Simulation summary

[HSE] Cd4Al6MoO16 (cadmium aluminum molybdenum oxide) (I-43m), oxygen-site vacancy, site 24g at 0.14 0.14 0.57 (remark: further charges may be stable): (2+/1+) thermodynamic transition level above the valence band edge = 3.06 eV, (2+/1+) thermodynamic transition level below the conduction band edge = 1.69 eV, (1+/0) thermodynamic transition level above the valence band edge = 3.24 eV, (1+/0) thermodynamic transition level below the conduction band edge = 1.50 eV
[r2SCAN with HSE06 band edges] KNa2O(OH) (I4mm), H vacancy (remark: further charges may be stable): (0/1-) thermodynamic transition level above the valence band edge = 1.76 eV, (0/1-) thermodynamic transition level below the conduction band edge = 2.09 eV